Calculated properties

We ran GGA-PBEsol on AlSiCN (P3m1, trigonal) and found that its B0 is 210 GPa. We ran r2SCAN+D3(BJ) on a neutral Mg-site vacancy (V_{Mg}) (site 3 of 3) in CaMg6Cu6 (C2/m, monoclinic) (26 atoms per supercell) and found that its electronic density of states near the Fermi level (within about 0.4 eV) is 0.391 states/eV per atom. We ran r²SCAN on In8N3As5 (Pmm2, orthorhombic) and found that its lattice parameter a is 4.006 angstrom, its lattice parameter b is 16.22 angstrom and its c-axis length is 5.639 angstrom. We ran optPBE-vdW on a neutral C interstitial defect (C_{i}) in ZrCr6P4 (P-6m2, hexagonal) (33 atoms per supercell, pure elements as reference) (remark: doubtful: it includes the strain energy of another functional's geometry) and found that its ΔEf is 2.17 eV. When a neutral H interstitial defect (H_{i}) in wurtzite-stannite Cu2MnGeS4 (32 atoms per supercell) is calculated with r2SCAN+rVV10, the computed widest DOS gap near the Fermi level EF is 0.757 eV and the computed gap between the highest occupied and lowest unoccupied levels is 0.757 eV. In experiments on undoped Cu2MnGeS4 (Pmn21), the band gap is 1.9 eV. When a neutral Ta vacancy in TaNbRu6 (I4/mmm) (32-atom cell) is calculated with r2SCAN+SOC, the electronic density of states near the Fermi level (within about 0.4 eV) is 1.112 states/eV per atom. When Cd incorporated on the vanadium sublattice (Cd_{V}) in rutile VO2 (1-in-8 replacement) is calculated with HSE (remark: doubtful: it includes the strain energy of another functional's geometry), the substitutional energy is 4.60 eV. When TaSn2SSe5 (P3m1, trigonal) is calculated with r2SCAN+rVV10, the electronic density of states near the Fermi level (within about 0.4 eV) is 0.233 states/eV per atom. We ran r²SCAN on Ir substituting for Ru in Ru2FeAl (R-3m) (1 in 16) (remark: doubtful: it includes the strain energy of another functional's geometry) and found that its substitutional energy is -0.62 eV. We ran rev-vdW-DF2 on a neutral Bi-site vacancy (V_{Bi}) in Ba4BiTeO (P21/m, monoclinic) (28 atoms per supercell) and found that its electronic density of states near the Fermi level (within about 0.4 eV) is 0.759 states/eV per atom. When V substituting for Ge in Hf2Ge (I4/mcm) (1 in 8) is calculated with r²SCAN, the lattice parameter a is 6.583 angstrom, the c-axis length is 5.337 angstrom, the mean dopant–neighbour distance over the 10 closest atoms is 2.775 angstrom and the volume change per atom is 0.430 %. We ran HSE on LaZr2Ga2 (I4/mmm) and found that its electronic density of states near the Fermi level (within about 0.4 eV) is 0.908 states/eV per atom.